{"compound": "NbSi2", "space_group": "P6_222, no. 180", "system": "Au impurity, chemical potentials bounded by the elemental phases or spontaneous vacancy formation, competing compounds not considered", "method": "r2SCAN meta-GGA", "remark": "this method missed its lab check", "Nb-rich equilibrium activation enthalpy of diffusion via V_Si, with its most stable site as the zero of energy [eV]": 2.29, "Si-rich equilibrium activation enthalpy of diffusion via V_Si, with its most stable site as the zero of energy [eV]": 3.09}